Calculated properties

| formula | case | method | remark | ground-state intrinsic atomic orbital (IAO) charge on the oxygen atom [e] |
|---|---|---|---|---|
| SiO2/Si(001) stack | O atom (bonded to 2 Si at 1.64 to 1.66 Å with an angle of 134°; 2.7 Å from the defect's centre; 3.1 Å into the amorphous SiO2 from the interface) at an O vacancy (charge 0; 5.3 Å into the amorphous SiO2 from the interface) in a stack | HSE06 hybrid DFT | one small model of the interface | -0.91 |